DFT results

* anatase titanium dioxide, Pb$_{\mathrm{Ti}}$ center: r2SCAN meta-GGA Bader charge of the Pb atom in charge state 0 2.31 e